Computed values

compound  space group  case  functional  result  expt.
EuNiGa6  No. 123  -  MACE-MPA-0 (machine-learned potential)  shear modulus (Hill average) 34.68 GPa; Young's modulus (Hill average) 87.99 GPa; elastic constant C11 106.7 GPa; elastic constant C12 31.17 GPa; elastic constant C13 45.73 GPa; elastic constant C33 114.7 GPa  -
TiTa2CoAl8  No. 25  -  PET-OMat-S (machine-learned potential)  shear modulus (Hill average) 71.41 GPa; Young's modulus (Hill average) 179.4 GPa; Poisson's ratio (Hill average) 0.256; longitudinal speed of sound in a polycrystal 5.945 km/s; transverse speed of sound in a polycrystal 3.406 km/s; elastic Debye temperature 452.9 K  -
AuAlSe2  R-3m  -  vdW-DF2  shear modulus (Hill average) 17.72 GPa; Young's modulus (Hill average) 47.59 GPa; Poisson's ratio (Hill average) 0.343  -
AuSnAs  No. 5  -  PET-OMat-S (machine-learned potential)  shear modulus (Hill average) 17.50 GPa; Young's modulus (Hill average) 46.72 GPa; Poisson's ratio (Hill average) 0.335; longitudinal speed of sound in a polycrystal 2.932 km/s; transverse speed of sound in a polycrystal 1.460 km/s; elastic Debye temperature 163.9 K  -
CuCd2ScTe4  No. 121  -  PET-MAD-S 1.6 (machine-learned potential)  shear modulus (Hill average) 10.56 GPa; Young's modulus (Hill average) 29.35 GPa; elastic constant C11 54.15 GPa; elastic constant C12 41.24 GPa; elastic constant C13 40.07 GPa; elastic constant C33 48.82 GPa  -
Ag3NbS2Se2  Cmm2  -  PET-OMat-S (machine-learned potential)  shear modulus (Hill average) 13.24 GPa; Young's modulus (Hill average) 33.41 GPa; Poisson's ratio (Hill average) 0.262; longitudinal speed of sound in a polycrystal 2.999 km/s; transverse speed of sound in a polycrystal 1.704 km/s; elastic Debye temperature 183.4 K  -
Ag9Cu  No. 83  -  PET-OMAD-S (machine-learned potential)  shear modulus (Hill average) 38.88 GPa; Young's modulus (Hill average) 105.1 GPa; elastic constant C11 160.5 GPa; elastic constant C12 90.80 GPa; elastic constant C13 102.3 GPa; elastic constant C33 147.9 GPa  -
Ba4MgIn3  No. 166  -  PET-OMat-S (machine-learned potential)  shear modulus (Hill average) 11.18 GPa; Young's modulus (Hill average) 28.63 GPa; elastic constant C11 44.09 GPa; elastic constant C12 13.08 GPa; elastic constant C13 8.04 GPa; elastic constant C33 49.45 GPa  -
TaNbWMo  No. 44  -  PET-MAD-S 1.6 (machine-learned potential)  shear modulus (Hill average) 65.77 GPa; Young's modulus (Hill average) 174.3 GPa; highest zone-centre vibration of the computed cell 222.8 cm⁻¹; energy relative to the P4mm order 0.033 meV/atom; Poisson's ratio (Hill average) 0.325; longitudinal speed of sound in a polycrystal 4.313 km/s  TaNbWMo (Im-3m): Young's modulus 220 GPa
4H-SiC  No. 186  -  GFN1-xTB (tight binding)  shear modulus (Hill average) 135.0 GPa; Young's modulus (Hill average) 331.8 GPa; elastic constant C11 398.6 GPa; elastic constant C12 124.5 GPa; elastic constant C13 83.30 GPa; elastic constant C33 454.7 GPa  Young's modulus 480 GPa (4H, single crystal, 298 K, p-type layer, doubly-clamped beams, resonant beam frequency), C11 502 GPa (hexagonal (4H, 6H), single crystal, one value given for both 4H and 6H), C12 95 GPa (hexagonal (4H, 6H), single crystal, one value given for both 4H and 6H), C13 52 GPa (4H, 300 K), C33 565 GPa (hexagonal (4H, 6H), single crystal, one value given for both 4H and 6H); SiC (phase not stated): shear modulus 181 GPa (ceramic, 99.99% purity)
imiterite (Ag2HgS2)  P21/c  -  r²SCAN  shear modulus (Hill average) 13.51 GPa; Young's modulus (Hill average) 37.68 GPa; Poisson's ratio (Hill average) 0.395; longitudinal speed of sound in a polycrystal 3.179 km/s; transverse speed of sound in a polycrystal 1.326 km/s  -
Hf3W  No. 71  -  PET-OMat-S (machine-learned potential)  shear modulus (Hill average) 42.86 GPa; Young's modulus (Hill average) 114.1 GPa; Poisson's ratio (Hill average) 0.331; longitudinal speed of sound in a polycrystal 3.419 km/s; transverse speed of sound in a polycrystal 1.719 km/s; elastic Debye temperature 209.4 K  -
Cs2SeI6  Fm-3m  -  PBEsol  shear modulus (Hill average) 6.30 GPa; Young's modulus (Hill average) 16.17 GPa; elastic constant C11 17.87 GPa; elastic constant C12 9.66 GPa; elastic constant C44 8.40 GPa  -
Co9AgCu2  P-1  P-1 order with 67% unlike pairs  EAM (force field)  shear modulus (Hill average) 49.79 GPa; Young's modulus (Hill average) 134.8 GPa; highest zone-centre vibration of the computed cell 293.3 cm⁻¹; energy relative to the C2/m order 4.294 meV/atom; Poisson's ratio (Hill average) 0.354; longitudinal speed of sound in a polycrystal 4.958 km/s  -
Mg3WN4  C2/m  -  MACE-MPA-0 (machine-learned potential)  shear modulus (Hill average) 43.78 GPa; Young's modulus (Hill average) 110.8 GPa; Poisson's ratio (Hill average) 0.266; longitudinal speed of sound in a polycrystal 5.201 km/s; transverse speed of sound in a polycrystal 2.937 km/s; elastic Debye temperature 415.9 K  -
Sr3SnS  No. 221  -  PBEsol  shear modulus (Hill average) 24.35 GPa; Young's modulus (Hill average) 59.32 GPa; elastic constant C11 90.87 GPa; elastic constant C12 7.13 GPa; elastic constant C44 16.67 GPa; Poisson's ratio (Hill average) 0.218  -
Ca8BiAsTe4Br2  C222  -  PET-OMat-S (machine-learned potential)  shear modulus (Hill average) 21.71 GPa; Young's modulus (Hill average) 53.73 GPa; Poisson's ratio (Hill average) 0.237; longitudinal speed of sound in a polycrystal 3.878 km/s; transverse speed of sound in a polycrystal 2.276 km/s; elastic Debye temperature 237.7 K  -
AgTlO2  No. 166  -  SevenNet-l3i5 (machine-learned potential)  shear modulus (Hill average) 19.29 GPa; Young's modulus (Hill average) 54.14 GPa; elastic constant C11 112.2 GPa; elastic constant C12 65.04 GPa; elastic constant C13 74.66 GPa; elastic constant C33 233.7 GPa  -
Nb2Mn  No. 139  -  PET-OMat-S (machine-learned potential)  shear modulus (Hill average) 62.17 GPa; Young's modulus (Hill average) 167.6 GPa; elastic constant C11 296.5 GPa; elastic constant C12 114.3 GPa; elastic constant C13 140.8 GPa; elastic constant C33 264.3 GPa  -
Ti2Fe2Co2AlGa  P-4m2  -  r²SCAN  shear modulus (Hill average) 143.0 GPa; Young's modulus (Hill average) 349.6 GPa; elastic constant C11 402.2 GPa; elastic constant C12 107.9 GPa; elastic constant C13 119.2 GPa  -
SrSc2HfO6  No. 148  -  PBEsol  shear modulus (Hill average) 69.57 GPa; Young's modulus (Hill average) 179.2 GPa; elastic constant C11 262.0 GPa; elastic constant C12 110.6 GPa; elastic constant C13 74.37 GPa  -
ZrWCSi  No. 160  -  MACE-MPA-0 (machine-learned potential)  shear modulus (Hill average) 58.12 GPa; Young's modulus (Hill average) 151.4 GPa; elastic constant C11 237.1 GPa; elastic constant C12 91.35 GPa; elastic constant C13 92.52 GPa; elastic constant C33 152.4 GPa  -
CuAuBiSn2  No. 156  -  PET-OMat-S (machine-learned potential)  shear modulus (Hill average) 12.60 GPa; Young's modulus (Hill average) 35.12 GPa; elastic constant C11 73.58 GPa; elastic constant C12 50.82 GPa; elastic constant C13 49.08 GPa; elastic constant C33 57.25 GPa  -
In5P2As3  I-4m2  -  PBEsol  shear modulus (Hill average) 28.25 GPa; Young's modulus (Hill average) 73.17 GPa; elastic constant C11 103.4 GPa; elastic constant C12 28.11 GPa; elastic constant C13 47.13 GPa; elastic constant C33 83.55 GPa  -